First-principles data

rubidium tellurite (C2/m) by DD-r2SCANH with spin-orbit coupling → theoretical band gap 6.7 eV